Calculated properties

formula, space group, case, theory, remark, ballistic conductance [G₀], ballistic conductance per cross-sectional area [×10¹⁵ S/m²], ratio to the bulk's ballistic conductance per area, ratio to the bulk's conductivity (at the same constant relaxation time)
Os, P63/mmc, "free-standing 0.63 nm diameter [2-1-10] nanowire, 6 atoms per repeat, 300 K, current along the wire", PBEsol + non-self-consistent spin-orbit coupling on rescaled r2SCAN geometries, not checked against measurements, 6.16, 1.56, 1.39, 0.536